Simulation summary

At the HSE12 level, C15 Co$_2$Ti (Fd$\bar{3}$m, cubic) ((110) plane strained biaxially by +1%) shows a density of states within about 0.2 eV of the Fermi energy of 0.663 states/eV per atom, an E(ε) − E(0) of -5.093 meV atom⁻¹ and a ⟨σ$_∥$⟩ (tension positive) of 1.941 GPa.

At the AM05 level, Sn$_2$Pt$_2$Rh (P$\bar{3}$m1, trigonal) shows a density of states within about 0.2 eV of the Fermi energy of 0.563 states/eV per atom.

According to PBEsol, CdO (Pm-3m) has a density of states within about 0.2 eV of the Fermi energy of 0.293 states/eV per atom, an average v$_F$ of 1.593 10⁵ m/s and an energy relative to the rock-salt phase of 374.3 meV atom⁻¹.

At the PBEsol level, Hf3WAl2 (P-3m1) shows a density of states within about 0.2 eV of the Fermi energy of 0.274 states/eV per atom, a modulus of rigidity (Hill average) of 66.75 GPa, a VRH Young's modulus of 173.9 GPa, an elastic modulus C$_{11}$ of 264.5 GPa, an elastic modulus C$_{12}$ of 109.4 GPa and an elastic modulus C$_{13}$ of 73.57 GPa.

According to optB88-vdW, Cu$_3$Si$_2$ (R$\bar{3}$m, rhombohedral) (applied [0001]–[1$\bar{1}$00] shear of +2.25%) has a density of states within about 0.2 eV of the Fermi energy of 0.270 states/eV per atom.

According to LDA, Mg$_4$Au (I4/mmm, tetragonal) has a density of states within about 0.2 eV of the Fermi energy of 0.349 states/eV per atom.

According to HSE12s+SOC, Al$_2$AuNi (R3m, rhombohedral) has a density of states within about 0.2 eV of the Fermi energy of 0.297 states/eV per atom and an average v$_F$ of 7.535 10⁵ m/s.

At the r²SCAN level, ReV$_3$ (Fm$\bar{3}$m, cubic) shows a density of states within about 0.2 eV of the Fermi energy of 0.952 states/eV per atom, an average v$_F$ of 4.650 10⁵ m/s, a Drude plasma energy ħω_p averaged over directions of 7.155 eV and a direction-averaged resistivity scaling figure of merit (ρ$_{0λ}$) of 5.546 10⁻¹⁶ Ω m².

According to PBEsol+SOC, PtRhWV (Pmmm, orthorhombic) (applied [100]–[001] shear of +3%) has a density of states within about 0.2 eV of the Fermi energy of 0.576 states/eV per atom and an average v$_F$ of 5.430 10⁵ m/s.

At the HSE06 level, Sn$_2$Ge$_3$C (Imm2, orthorhombic) shows a density of states within about 0.2 eV of the Fermi energy of 0.072 states/eV per atom, a modulus of rigidity (Hill average) of 48.07 GPa, a VRH Young's modulus of 118.4 GPa, an isotropic Poisson ratio (VRH) of 0.231, a polycrystalline longitudinal elastic wave velocity v$_l$ of 4.832 km/s and a polycrystalline shear wave velocity of 2.858 km/s.

According to HISS, CoNiO$_2$ (R$\bar{3}$m, rhombohedral) has a density of states within about 0.2 eV of the Fermi energy of 0.074 states/eV per atom.

According to rev-vdW-DF2, RuCrZrTi (P4mm, tetragonal) has a density of states within about 0.2 eV of the Fermi energy of 0.941 states/eV per atom, an average v$_F$ of 3.339 10⁵ m/s, a spin polarization near E$_F$ of -57.15 % and a maximum site-projected spin moment of 1.621 μ_B.

At the r2SCAN+SOC level, AlZr$_2$C (R3m, rhombohedral) shows a density of states within about 0.2 eV of the Fermi energy of 0.303 states/eV per atom and an average v$_F$ of 5.236 10⁵ m/s.

At the r2SCAN+rVV10 level, Zr3AgZn2 (P4/mmm) (+1.6% biaxial strain in the (001) plane, other dimensions held) shows a density of states within about 0.2 eV of the Fermi energy of 0.641 states/eV per atom, an E(ε) − E(0) of 7.113 meV atom⁻¹ and a ⟨σ$_∥$⟩ (tension positive) of 3.577 GPa.

At the HSE12s level, LaCo2B2 (Fddd) shows a density of states within about 0.2 eV of the Fermi energy of 0.353 states/eV per atom.

At the LDA level, CuNiCo (P4mm, tetragonal) shows a density of states within about 0.2 eV of the Fermi energy of 1.151 states/eV per atom, a spin polarization near E$_F$ of -63.16 % and a maximum site-projected spin moment of 1.617 μ_B.